Se (selenium) (No. 154) by rVV10 => relative energy E$_{rel}$ (reference: P3121 structure) 59.95 meV per atom
rutile-type silica by GGA-PBEsol => relative energy E$_{rel}$ (reference: P3121 structure) 59.09 meV per atom
Te (tellurium) (No. 148) by CAM-B3LYP (remark: doubtful: it includes the strain energy of another functional's geometry) => relative energy E$_{rel}$ (reference: P3121 structure) 29.04 meV per atom